Zr2Nb2MoN6 [Cmcm], temperature: 300
functional: r2SCAN meta-GGA
κ_ph ∥ c (300 K, BTE, r2SCAN): 25.15 W m⁻¹ K⁻¹

SrYTiN3 [No. 15]
functional: Meep, on r²SCAN with the gap of HSE06
flat-lens zone efficiency at λ = 532 nm: 68 %

KNbSe2 [No. 194]
functional: HSE06 with spin-orbit coupling where it matters, at 300 K
conduction-band DOS effective mass from HSE06: 3.17 mₑ

Ni2CrWO8 [No. 3]
functional: r2SCAN meta-GGA
net magnetic moment μ: 0.00 μB/atom